First-principles data

Formula	Symmetry	Case	Functional	Result
orthorhombic Rb2YF5	Pnma	temperature: 300	DFT-HSE06	lattice thermal conductivity along c at 300 K by the Boltzmann equation in HSE06 0.70 W/(m K)
triclinic ordered Cs0.5Li0.5GaSCl2	P1	temperature: 300	DFT-HSE06	lattice thermal conductivity along c at 300 K by the Boltzmann equation in HSE06 0.57 W/(m K)
triclinic Sn4WO11	P-1	temperature: 300	DFT-HSE06	lattice thermal conductivity along c at 300 K by the Boltzmann equation in HSE06 17.27 W/(m K)
rhombohedral Mg2AlTaO6	R3	temperature: 300	DFT-HSE06	lattice thermal conductivity along c at 300 K by the Boltzmann equation in HSE06 8.70 W/(m K)
Si2ON2	Pbcn	temperature: 300	DFT-HSE06	lattice thermal conductivity along c at 300 K by the Boltzmann equation in HSE06 78.61 W/(m K)
tetragonal ZnGa2SnN4	I-42m	temperature: 300	DFT-HSE06	lattice thermal conductivity along c at 300 K by the Boltzmann equation in HSE06 75.99 W/(m K)
Be3PdTe4	P-4m2	temperature: 300	DFT-HSE06	lattice thermal conductivity along c at 300 K by the Boltzmann equation in HSE06 7.67 W/(m K)
monoclinic SmBiAl2Mo2O12	P21	temperature: 300	DFT-HSE06	lattice thermal conductivity along c at 300 K by the Boltzmann equation in HSE06 1.80 W/(m K)
trigonal BaMgPt2O6	P-31m	temperature: 300	DFT-HSE06	lattice thermal conductivity along c at 300 K by the Boltzmann equation in HSE06 2.01 W/(m K)
trigonal LuYO2S	P3m1	temperature: 300	DFT-HSE06	lattice thermal conductivity along c at 300 K by the Boltzmann equation in HSE06 8.39 W/(m K)
rhombohedral ScGa2RhO6	R-3m	temperature: 300	DFT-HSE06	lattice thermal conductivity along c at 300 K by the Boltzmann equation in HSE06 13.85 W/(m K)
rhombohedral Li6VSe4Br3	R3	temperature: 300	DFT-HSE06	lattice thermal conductivity along c at 300 K by the Boltzmann equation in HSE06 2.21 W/(m K)
rhombohedral CaZr2Ge2O6(BO3)2	R-3	temperature: 300	DFT-HSE06	lattice thermal conductivity along c at 300 K by the Boltzmann equation in HSE06 4.29 W/(m K)
orthorhombic BaLaGaO4	P212121	temperature: 300	DFT-HSE06	lattice thermal conductivity along c at 300 K by the Boltzmann equation in HSE06 1.77 W/(m K)
BeS	P63mc	temperature: 300	DFT-HSE06	lattice thermal conductivity along c at 300 K by the Boltzmann equation in HSE06 106.72 W/(m K)
tetragonal germanium disulphide (GeS2)	I-42d	temperature: 300	DFT-HSE06	lattice thermal conductivity along c at 300 K by the Boltzmann equation in HSE06 8.95 W/(m K); rise in the lattice thermal conductivity in HSE06 at 300 K with one isotope of each element 2.8 %